Computed values

At the r2SCAN level, a dilute As impurity in CoNiSi2 (P21) shows a heat of solution of As of 1.46 eV, a heat of solution of As at saturation of 1.63 eV, a change of volume by one atom of As of 4.0 Å³ and an excess of the heat at saturation over that from the element of 0.17 eV. At the r2SCAN level, a dilute As impurity in FeSi (Pm-3m) shows a heat of solution of As of 2.12 eV, a heat of solution of As at saturation of 2.25 eV, a change of volume by one atom of As of 5.7 Å³ and an excess of the heat at saturation over that from the element of 0.12 eV. According to r2SCAN, a dilute As impurity in CrSi2 (I4/mmm) has a heat of solution of As of 0.94 eV, a heat of solution of As at saturation of 1.35 eV, a change of volume by one atom of As of 3.4 Å³ and an excess of the heat at saturation over that from the element of 0.41 eV. At the r2SCAN level, a dilute As solute in CoNi3Si4 (P21/m) shows a heat of solution of As of 0.30 eV, a heat of solution of As at saturation of 0.46 eV, a change of volume by one atom of As of 3.5 Å³ and an excess of the heat at saturation over that from the element of 0.17 eV. According to r2SCAN, a dilute As impurity in NiPd3Si4 (P21/m) has a heat of solution of As of 0.61 eV, a heat of solution of As at saturation of 0.85 eV, a change of volume by one atom of As of 3.5 Å³ and an excess of the heat at saturation over that from the element of 0.25 eV.